First-principles data

Mo2AlB2 (space group Pmmn) by DFT-r2SCAN → formation energy from the elements -0.49 eV per atom
CaNiFeO(PO4)2 (space group Pnma) by r2SCAN+U → formation energy from the elements -2.32 eV per atom
monoclinic H2TeO4 (metatelluric acid) (space group P21/c) by r2SCAN+D4 → formation energy from the elements -1.02 eV per atom
rhombohedral Mo2O3 (molybdenum sesquioxide) (space group R-3c) by r2SCANh → formation energy from the elements -1.86 eV per atom
tetragonal NaCa11Mg32Rh16 intermetallic (space group P4mm) by DFT-r2SCAN → formation energy from the elements -0.35 eV per atom
rhombohedral Mg4CrRhV6O16 (space group R-3m) by DFT-r2SCAN → formation energy from the elements -2.59 eV per atom
tetragonal zirconium manganese antimonide (Zr10MnSb5) (space group I422) by DFT-r2SCAN → formation energy from the elements -0.71 eV per atom
monoclinic WPt3 intermetallic (space group C2/m) by DFT-r2SCAN → formation energy from the elements -0.31 eV per atom
monoclinic lead cadmium oxide (PbCdO2) (space group C2/c) by DFT-r2SCAN → formation energy from the elements -1.14 eV per atom
trigonal TiSeS (space group P-3m1) by r2SCAN+rVV10 → formation energy from the elements -1.41 eV per atom
trigonal Zn7BeTeSe7 (space group P3m1) by DFT-r2SCAN → formation energy from the elements -0.79 eV per atom
cubic strontium zinc selenide (SrZn4Se5) (space group P213) by DFT-r2SCAN → formation energy from the elements -1.08 eV per atom